According to PBEsol at r2SCAN's lattice, interstitial P in zinc-blende InP (space group F-43m) (charge +1, Cs symmetry) has a mean P–P distance (defect P to 2 neighbours, 64-site cell, 1 k-point) of 2.234 Å.